Q: What does r²SCAN+rVV10 give for ThSnI6 (P-31c)?
A: The net magnetization is 0.00 Bohr magnetons per atom.

Q: What does DFT-r2SCAN give for KBS2 (R-3c)?
A: The net magnetization is 0.00 Bohr magnetons per atom.

Q: What does DFT-r2SCAN give for layered perovskite rubidium tetrafluoromanganate(II)?
A: The net magnetization is 0.00 Bohr magnetons per atom.

Task: estimate the DFT-PBE result for AgAuF8 (P-1).
Answer: net magnetization 0.00 Bohr magnetons per atom

Q: What does r²SCAN+rVV10 give for K4Mn2SiAs4 (I-42m)?
A: The net magnetization is 0.00 Bohr magnetons per atom.

Task: estimate the DFT-r2SCAN result for Sr2Ag17 (R-3m).
Answer: net magnetization 0.00 Bohr magnetons per atom

Q: What does r²SCAN+rVV10 give for Na2CrN2 (I212121)?
A: The net magnetization is 0.40 Bohr magnetons per atom.

Task: estimate the DFT-HSE06 result for FeScF6 (Fm-3m).
Answer: net magnetization 0.00 Bohr magnetons per atom